At the transition-state theory on optB88-vdW//r2SCAN+rVV10 level, (cyclopentadienyl)tris(dimethylamido)hafnium adsorbed on a full inhibitor layer of hexafluoroacetylacetone (enol) (bound by Hhfac + OH* → C5HO2F6* + H2O; 2.5 per nm²) on amorphous HfO2 surface with an OH density of 6.7 nm⁻² (1.19 nm² surface unit cell, gas-phase pressure of 10 Pa) (remark: not checked against measurements; one patch of a glass that a learned potential made; with estimated vibrations) shows a log10 of the equilibrium fractional coverage by the intact molecule, ignoring reactions (250 °C) of -6.6.

At the rev-vdW-DF2 level, the reaction ScCpCl* → Sc(Cp)* + Cl* on Sc/Si-terminated ScSi(010) (axes c < a < b) (remark: this method puts whole depositions too far uphill; the program warned about an electronic state) shows a reaction energy (each species adsorbed separately) of 0.78 eV.

At the r2SCAN+rVV10 level, 4H hexagonal PbHfO3 (stress-free, space group Cc) (remark: not checked against measurements; the 4H hexagonal cell's phonons weren't tested) shows a shortest lattice constant of 5.871 Å, a middle lattice constant of 6.063 Å, a longest lattice constant of 10.101 Å, a volume per formula unit of 78.65 Å³ and a largest displacement from an ideal site of 1.24 Å.

At the r2SCAN level, an O atom (bonded to 3 In and 1 Zn; 2.84 Å from the defect) at an O vacancy (charge +2; the missing O was bonded to 2 In and 1 Zn; nearest metals Zn at 2.0 Å, In at 2.4 Å, In at 2.6 Å, In at 3.1 Å and Zn at 3.1 Å) in amorphous In-Ga-Zn oxide (In:Ga:Zn = 4:2:3) (remark: such values missed their lab check; a learned potential made the glass; the sign means little, as η is near 1) shows a quadrupole coupling C_Q of ¹⁷O of 1.75 MHz and a field-gradient asymmetry η of 0.98.

At the optB88-vdW//rev-vdW-DF2 level, CH2CH adsorbed on Ir(111) precovered with 7.8 CH per nm² (1.03 nm² cell) (remark: the same calculation in rev-vdW-DF2 missed its lab check on clean surfaces; an adsorbed state may be short-lived) shows a change in adsorption energy from the clean surface (positive if weaker) of 0.43 eV.

At the rev-vdW-DF2//r2SCAN+rVV10 level, the reaction [C8H18O3P]* + Ru(tmm)(CO)3 → [C8H18O3P]Ru(tmm)(CO)2* + CO (Ru(tmm)(CO)3 = tricarbonyl(trimethylenemethane)ruthenium) at a full inhibitor layer of octylphosphonic acid (bound by OctPO3H2 + OH* → PC8H18O3* + H2O; 0.7 per nm²) on methylated amorphous SiO2 (a model of SiOCH), with 2.8 Si-CH3 and 1.4 OH per nm² (1.45 nm² cell) (remark: not checked against measurements; an unconfirmed saddle; one patch of a glass that a learned potential made; the slab may have a lower form) shows a transition-state energy (relative to the separated reactants) of 1.38 eV and an activation barrier (from the adsorbed state) of 1.94 eV.

At the transition-state theory on rev-vdW-DF2//r2SCAN+rVV10 level, the reaction [C2H5O]* + Ru(EtCp)2 → EtCp* + [C2H5O]Ru(EtCp) (Ru(EtCp)2 = bis(ethylcyclopentadienyl)ruthenium) at a full inhibitor layer of ethanol (bound by EtOH + OH* → C2H5O* + H2O; 4.5 per nm²), less one molecule per cell, on monoclinic ZrO2(-111), hydroxylated (4.5 bridging OH per nm²) (1.33 nm² surface unit cell, gas-phase pressure of 10 Pa) (remark: not checked against measurements; a higher saddle may lie on the way; from a constrained structure, not a true saddle; the constraint may raise the top; with estimated vibrations) shows a log10 of the rate constant of the reaction from the adsorbed state in s⁻¹ (250 °C) of -23.9.

At the ωB97M-V//ωB97X-D3(BJ) level, the gas-phase ion-pair formation e⁻ + Zn(CH2Ph)Cl → Zn(CH2Ph)⁺ + Cl⁻ + e⁻ (remark: not checked against measurements) shows a thermochemical threshold energy at 0 K of 7.80 eV.

At the HSE06 ΔSCF on r2SCAN+rVV10 geometries level, a C atom (in CH3; bonded to 3 H, and to Si of the surface) of reacted AlMe2(OiPr) (split into C4H10AlFO (with F from the slab, on F) and CH3 (on Si)) on β-Si3N4(0001) with 6.0 F and 6.0 NH per nm² (coverage 0.67 per nm²) (remark: not checked against measurements; other products may be lower) shows a core-level C 1s binding-energy shift (relative to C bonded to 3 H and Al in gaseous AlMe2(OiPr)) of -0.33 eV.

According to LAK + Boltzmann transport with a constant relaxation time, cubic Li-Ag-In compound Li2AgIn (F-43m) (crystal structure from r2SCAN) (remark: the same calculation in r2SCAN missed its lab check on Hall coefficients for a constant mean free path) has an ordinary weak-field Hall coefficient at 295 K (negative if electron-like) of 0.914 ×10⁻¹⁰ m³/C.

At the r2SCAN-D4//ωB97X-D3(BJ) level, the gas-phase dissociative ionization e⁻ + AsH(OMe) → AsH⁺ + OCH3 + 2 e⁻ (remark: not checked against measurements) shows a thermochemical threshold energy at 0 K of 12.44 eV.

According to rev-vdW-DF2, surface decomposition of SiClF2* to SiF2* + Cl* on the Si termination of NbSi2(10-12) (remark: not checked against measurements) has a reaction energy (each species adsorbed separately) of -0.27 eV.

At the LDA level, polar orthorhombic (Pca21) HfO2 with Al on 12.5% of the cation sites, Ce on 6.25% of the cation sites and compensating vacancies on 3.12% of the O sites (stress-free, one quasi-random Hf26Al4Ce2O62 cell, single domain, axis 1 the long one and 3 along the polarization as counted from fluorite) (remark: not checked against measurements; uncertain, as one strain is very soft) shows a piezoelectric constant d33 of -7.2 pm/V, a piezoelectric constant d31 of 1.0 pm/V, a piezoelectric constant d32 of -2.6 pm/V, a piezoelectric constant d15 of 2.6 pm/V and a piezoelectric constant d24 of 10.7 pm/V.

According to rev-vdW-DF2, *BHF → *BH + *F over Rh(211) (remark: not checked against measurements) has a reaction energy (each species adsorbed separately) of -0.38 eV.

According to r2SCAN+rVV10//rev-vdW-DF2, the reaction NH2* + NH* → NH3* + N* on N/Ti-terminated TiN(100) (remark: the same calculation in rev-vdW-DF2 missed its lab check) has an activation barrier from the separately adsorbed reactants of 1.08 eV.

At the rev-vdW-DF2//r2SCAN+rVV10 level, the etch step *NH + HBr(g) → Br (on 1 Ga) + *NH-H (HBr splitting its H-Br bond) on F/H-terminated GaN(10-10) (one F per surface Ga, one H per surface N) (computational cell spanning 0.99 nm² in the surface plane) (remark: not checked against measurements) shows an adsorption energy before reaction (negative if bound) of -0.42 eV and a reaction energy (from the separated reactants to the product) of 0.93 eV.

According to PBEsol (partly with r2SCAN force constants) + T-matrix and Boltzmann transport, P on Ga's site in zinc-blende GaAs (F-43m) (charge +2, no free-carrier scattering, 1e20 defects/cm³) (remark: the same calculation in r2SCAN missed its lab check on dopants that give free carriers; the defect's scattering is probably a little low) has a lattice thermal conductivity at 200 K of 42.5 W/(m K), a lattice thermal conductivity at 400 K of 21.2 W/(m K) and a lattice thermal conductivity at 600 K of 13.9 W/(m K).

According to RPBE//PBE0-D3(BJ), the gas-phase reaction Al(CH2CHCH2)I2 → Al(CH2CHCH)I + HI (remark: the same calculation in ωB97M-V missed its lab check on main-group barriers) has an activation enthalpy at 298 K (one step) of 199.4 kJ/mol.

According to HSE06 ΔSCF on r2SCAN geometries, a Zn atom (neighbours O at 1.90, 1.98, 2.02 and 2.06 Å; nearest metal Zn at 3.05 Å; 2.55 Å from the defect) at interstitial H (charge +1; as a hydroxyl; nearest metals Zn at 2.5 Å, Zn at 2.6 Å, In at 2.8 Å, Zn at 2.8 Å and Zn at 2.9 Å) in amorphous In-Ga-Zn-O (In:Ga:Zn = 1:1:2) (remark: not checked against measurements; a learned potential made the glass; without the cell's charged background, about 0.2 eV higher per unit of positive charge) has a core-level Zn 2p binding-energy shift (relative to its element's mean in the defect-free film) of -0.16 eV.

According to r2SCAN, an O atom (bonded to 1 In, 1 Ga and 1 Zn; 2.75 Å from the defect) at an O vacancy holding one H (charge -1; as H on metal; the missing O was bonded to 1 In, 1 Ga and 1 Zn; nearest metals Ga at 1.8 Å, Zn at 2.1 Å, In at 2.3 Å, Zn at 2.9 Å and Zn at 3.2 Å) in amorphous InGaZnO4 with a low mass density of 5.24 g cm⁻³ (remark: such values missed their lab check; a learned potential made the glass; it may ionize in a larger cell; metals trap two of the electrons, and in HSE06 such forms are almost never as stable as charge +1) has a quadrupole coupling C_Q of ¹⁷O of 5.00 MHz and a field-gradient asymmetry η of 0.40.

At the harmonic transition-state theory on RPBE//rev-vdW-DF2 level, CH2CH* → C2H2* + H* on Ni/Si-terminated NiSi(111) shows a log10 of the forward rate constant in s⁻¹ (200 °C) of -1.4, a log10 of the forward rate constant in s⁻¹ (300 °C) of 1.2, a log10 of the forward rate constant in s⁻¹ (400 °C) of 3.0 and a log10 of the backward rate constant in s⁻¹ (300 °C, per site at unit coverages) of 2.2.

According to DD-RSH-CAM, Ta-site Er in B-Ta2O5 (C2/c) has an emission width at 300 K (electron capture at charge -1) of 0.81 eV.

At the RPBE//rev-vdW-DF2 level, surface decomposition of SiHI2* to SiHI* + I* on the Si termination of CoSi2(111) shows an activation barrier from the adsorbed reactant of 0.05 eV.

According to r2SCAN+rVV10 + harmonic transition-state theory on rescaled r2SCAN geometries and vibrations, H interstitial migration in cubic W (Pm-3n) (quantum tunnelling not included) (remark: the same calculation in r2SCAN missed its lab check on activation energies) has a log10 of the diffusivity in m²/s (100 °C) of -10.7, a log10 of the diffusivity in m²/s (400 °C) of -8.8, a log10 of the diffusivity in m²/s (800 °C) of -8.0, an activation energy of diffusion (Arrhenius slope at 400 °C) of 0.30 eV and a log10 of the diffusion prefactor D0 in m²/s (400 °C) of -6.6.

At the ωB97X-D3(BJ) level, gaseous WOF⁻ (triplet, anion of: fluorooxotungsten) (remark: a ground state's spin is unsure) shows a W-O distance of 1.728 Å, a W-F distance of 1.953 Å and a F-W-O angle of 164 degrees.

According to detailed balance with unit sticking on optB88-vdW//rev-vdW-DF2, RhH(PF3)4 on MnP-type RhSi(011), Si-terminated, in the b < a < c axis setting (remark: the same calculation in rev-vdW-DF2 missed its lab check on binding energies) has a log10 of the desorption rate constant in s⁻¹ (200 °C) of 8.8, a log10 of the desorption rate constant in s⁻¹ (300 °C) of 10.3 and a log10 of the desorption rate constant in s⁻¹ (400 °C) of 11.3.

According to rev-vdW-DF2//r2SCAN+rVV10, the reaction O-H* + Hf(MeCp)2Me2 → O-Hf(MeCp)2Me* + CH4 (Hf(MeCp)2Me2 = dimethylbis(methylcyclopentadienyl)hafnium) on amorphous TiO2 surface with an OH density of 4.1 nm⁻² (cell footprint 1.46 nm²) (remark: not checked against measurements; one patch of a glass that a learned potential made) has a reaction energy (from the separated reactants to the adsorbed products) of -2.94 eV, a reaction energy (from the separated reactants to the separated products) of -2.69 eV and a desorption energy of the gaseous product of 0.25 eV.

According to r2SCAN+rVV10, the removal of one surface atom as SiCl4(g) on initially bare Si(100), with buckled dimers (p(2×2)), after adsorbing 5.1 HCl per nm² (1.18 nm² cell) (remark: not checked against measurements; a rebuilt layer, which a real surface needn't reach; an upper bound) has a removal energy (at the easiest site found, with any ligands taken from the surface) of 4.13 eV.

According to r2SCAN, an O vacancy with added S near the interface of SiO2 on Si3N4 (0.2 Å from interface 1 on the amorphous Si3N4 side) (remark: one site in one model; the carrier is trapped on other atoms nearby; not checked against measurements) has a binding energy (positive if bound) relative to a free S atom (Fermi level at the CBM of amorphous Si3N4) of 3.55 eV.

At the scalar-relativistic Hartree-Fock level, an isolated pair of neutral Tc and Tl atoms (lowest electronic state found, relative to the separate atoms) (remark: not checked against measurements) shows an interaction energy (0.9 Å apart) of 459.3 eV and an interaction energy (1 Å apart) of 289.3 eV.

At the transition-state theory on rev-vdW-DF2//r2SCAN+rVV10 level, the reaction Cl* + H* → HCl(g) (recombinative desorption) at the two atoms of one dimer (Ge-Cl and Ge-H) on otherwise H-covered Ge (001)-2×1 surface with −3.0% in-plane lattice strain (cell cross-section 2.41 nm² parallel to the surface) (remark: r2SCAN+rVV10 missed its lab check on barriers; the products lie above the transition state) shows a log10 of the rate constant of crossing the barrier in s⁻¹ (300 °C) of 0.6, a log10 of the rate constant of crossing the barrier in s⁻¹ (400 °C) of 2.4 and a log10 of the rate constant of crossing the barrier in s⁻¹ (500 °C) of 3.8.

At the RPBE level, Mo at the Σ5 (210)[001] symmetric tilt grain boundary in fcc Cu (one solute atom per 0.86 nm²) (remark: only its sign in r2SCAN was checked against measurements) shows a Rice-Wang change in the work of separation per solute atom (negative if embrittling) (solute at its most stable site on either fracture surface) of -0.18 eV.